## adsorbate-free Si(001)-(2x1), band of the twist of SiH2 bonded to two Ge (one mode per cell) at the reacting site after the step SiH2(g) → SiH2* (at the two atoms of one dimer (bare Ge and bare Ge)), in-plane cell area of 2.4 nm²
r²SCAN+rVV10 results
remark: not checked against measurements; this method's intensities are noisy on Si and Ge, and weak ones by twofold or more; the product may have lower forms
infrared intensity per cell for polarization perpendicular to the surface: 0.0 km/mol